Calculated properties

| Formula | Symmetry | Case | Functional | Volume [A^3/atom] |
|---|---|---|---|---|
| YBiO2Se | No. 63 | (100) plane strained biaxially by -1.2% | DFT (PBEsol) | 17.3 |
| CaInSeS | No. 160 | - | DFT-LDA | 23.4 |